- Ga3P2As [Immm]: DFT-PBEsol calculated VBM–CBM gap 0.00 eV
- TaSb2PO10 [Fmmm], under an applied pressure of 8 GPa: PET-OMat-S (machine-learned potential) volume 11.1 Å³ per atom
- CoPSe4 [C2/m]: rev-vdW-DF2 volume 19.8 Å³ per atom
- SrBi2S4 [R-3m]: r2SCAN+D3(BJ) relative total energy (R3m phase taken as zero) -198.8 meV atom⁻¹